Simulation summary

formula & symmetry & system & method & remark & result \\
\hline
BaIrSiO6 & P312 & +2% strain applied along the [11-20] axis & HSE06 & - & magnetic moment 0.33 μB per atom \\
Pd2Sn3 & P-3m1 & - & HISS & without LO-TO splitting & highest zone-center phonon 148 cm⁻¹ \\
In3AlP2Sb2 & Cmm2 & - & PBEsol & doubtful: the gap is so narrow that the bands may be crossed or inverted & calculated smallest direct gap 0.102 eV \\
SrCF & C2/m & - & mBJ & doubtful & hole mass (harmonic mean over directions) 4.292 m_e \\
Ge3C & C2/m & - & GFN1-xTB (tight binding) & - & lowest optical phonon at the zone centre (negative if imaginary) 46.52 cm⁻¹ \\
Pb2Sn2SeSTe2 & Pm & - & r2SCAN & - & calculated smallest direct gap 0.461 eV \\
LuCoSi & P4/nmm & - & PBEsol & - & volume 15.8 Å³ per atom \\
Ag2Al2STe3 & C2 & - & TASK & - & electron effective mass 0.22 electron masses \\